Calculated properties

Mg2PbO4 (space group C2/m) by DFT-PBEsol -> formation energy -1.94 eV/atom
Sr2Fe2BiSbN (space group Cm) by DFT-PBEsol -> formation energy -0.53 eV/atom
TiOF (space group P41212), on the lattice of VOF by DFT (LDA) -> net magnetic moment 0.33 μB/atom
Mg3WN4 (space group C2/m) by HLE16 -> hole mass (harmonic mean over directions) 0.964 m_e
CdLaPS (space group R-3m) by DFT-r2SCAN -> formation energy -1.39 eV/atom
Ca2GaPt2Sn3 (space group Cm) by PET-OMAD-S (machine-learned potential) -> lowest optical phonon at the zone centre (negative if imaginary) 60.91 cm⁻¹
Nb5PdTaTi (space group Immm), uniaxial [100] strain of +1.2% by DFT-PBEsol -> volume 16.9 Å³/atom
SnGe4Si7 (space group Cm), -1% biaxial strain in the (010) plane by GFN1-xTB (tight binding) -> energy relative to the unstrained cell 2.214 meV/atom, mean in-plane stress, positive in tension -1.500 GPa
NiPdPt2Sc4 (space group R-3m) by DFT-r2SCAN -> volume 17.3 Å³/atom
hafnon (HfO4Si) by HSE06@PBE -> theoretical band gap 7.45 eV; vs measured: HfO4Si (amorphous): band gap 6.0 eV
CoP2U (space group I4/mmm) by DFT-r2SCAN -> net magnetic moment 0.55 μB/atom
Pb3ZnSe2Te2 (space group Pmm2), on the lattice of Hg3ZnSe2Te2 by DFT-PBEsol -> density of states within about 0.2 eV of the Fermi level 0.453 states/eV per atom